Simulation summary

According to HSE06, YNiPtB2C (Cmmm) ((2+2) SL) has a density of states within about 0.4 eV of the Fermi level of 0.307 states/eV per atom.
According to SOGGA11, BaPt2CuAgAu (Cccm) ((1+1) SL) has a density of states within about 0.4 eV of the Fermi level of 0.391 states/eV per atom.
At the HSE12s level, Mg2RuCu (P4/mmm) shows a density of states within about 0.4 eV of the Fermi level of 0.334 states/eV per atom.
According to OFR2, Sc2Zr3Ti3P4 (Pmn21) ((2+2) SL) has a density of states within about 0.4 eV of the Fermi level of 0.706 states/eV per atom.
At the vdW-DF2 level, TaNi2Pd (Pmmn) shows a density of states within about 0.4 eV of the Fermi level of 0.597 states/eV per atom.
According to r2SCAN+rVV10, LaNiSnN (P4/nmm) has a density of states within about 0.4 eV of the Fermi level of 0.390 states/eV per atom.
At the WC level, HfZr3Ti3In (P3m1) ((2+2) SL) shows a density of states within about 0.4 eV of the Fermi level of 1.180 states/eV per atom.
At the OFR2 level, Sc2NiPd (P4/mmm) ((2+2) SL) shows a density of states within about 0.4 eV of the Fermi level of 0.656 states/eV per atom.
At the PBEsol level, MgAu2Ga (P63/mmc) shows a density of states within about 0.4 eV of the Fermi level of 0.226 states/eV per atom.
At the r²SCAN level, TaTiNbMo3 (P2/m) ((1+1) SL) shows a density of states within about 0.4 eV of the Fermi level of 0.941 states/eV per atom.
According to TM, AgRuRh2Co2 (Pm) ((2+2) SL) has a density of states within about 0.4 eV of the Fermi level of 1.202 states/eV per atom, a spin polarisation near the Fermi level of -18.15 % and a largest spin moment on one atom of 1.857 μB.
According to PBEsol+SOC, Sc4Co3Ga (P4/mmm) has a density of states within about 0.4 eV of the Fermi level of 0.542 states/eV per atom, a largest spin moment on one atom of 0.501 μB and a largest orbital moment on one atom, in size of 0.025 μB.